| Compound | System | Theory | Remark | Reaction enthalpy at 298 K [eV] |
|---|---|---|---|---|
| the reaction Ru(C6H6)(tmm)(g) + 10/3 HCHO(g) → Ru(s) + 5 C2H2(g) + 10/3 CO(g) + 13/3 H2(g) | tmm: trimethylenemethane | CCSD(T) with measured sublimation enthalpies | - | 8.91 |
| the reaction Ir(cod)Cp(g) + 1/2 chd(g) → Ir(s) + cod(g) + 1/2 C6H6(g) + CpH(g) | chd: 1,3-cyclohexadiene, cod: 1,5-cyclooctadiene | ωB97M-V with measured sublimation enthalpies | this method missed its lab check | 0.00 |
| reaction MoCp(CO)2(NO)(g) + 11 N2O(g) → Mo(s) + 7 CO2(g) + 5/2 H2(g) + 23/2 N2(g) | - | ωB97M-V with measured sublimation enthalpies | this method missed its lab check | -36.65 |
| reaction Rh(MeCp)(chd)(g) + 33/2 H2(g) → Rh(s) + 12 CH4(g) | chd: 1,3-cyclohexadiene | CCSD(T) with measured sublimation enthalpies | - | -11.52 |